Simulation summary

According to PET-OMAD-S (machine-learned potential), CsC8 in Fddd has a formation energy per atom of -0.1 eV/atom. Experiment gives CsC8 (phase not stated) a formation enthalpy of -83.2 kJ/mol.

At the r2SCAN meta-GGA level, Zr2TiN3 in Immm, orthorhombic (remark: doubtful: it includes the strain energy of another functional's geometry) shows a formation energy per atom of -1.9 eV/atom.

According to PET-OMAD-S (machine-learned potential), Ta2Nb2AsBi3 in C2 has a formation energy per atom of 0.2 eV/atom.

At the PET-OMat-S (machine-learned potential) level, HfTiNbN3 in I4mm, tetragonal shows a formation energy per atom of -1.5 eV/atom.

At the DFT-LDA level, Au2GeS3 in Cc, monoclinic (remark: doubtful: it includes the strain energy of another functional's geometry) shows a formation energy per atom of -0.1 eV/atom.

At the PET-OMat-S (machine-learned potential) level, RuPdSi4 in R-3m, rhombohedral shows a formation energy per atom of -0.3 eV/atom.

According to DFT (PBE), Zr2CO in R-3m, rhombohedral has a formation energy per atom of -1.8 eV/atom.

At the DFT (PBE) level, InGaTe2 in I222, orthorhombic shows a formation energy per atom of -0.3 eV/atom.

According to SevenNet-l3i5+D3(BJ) (machine-learned potential), Hf3Ti3N4O6 in Cm, monoclinic has a formation energy per atom of -2.6 eV/atom.

According to LAK, Sn2ZnCd3SSe5 in P3m1 (remark: doubtful: it includes the strain energy of another functional's geometry) has a formation energy per atom of -0.6 eV/atom.

According to r2SCAN meta-GGA, TaMoRu2Co2 in Imm2 (remark: doubtful: it includes the strain energy of another functional's geometry) has a formation energy per atom of 0.0 eV/atom.

According to PET-OMat-S (machine-learned potential), In2B3N3P2 in Cm has a formation energy per atom of -0.1 eV/atom.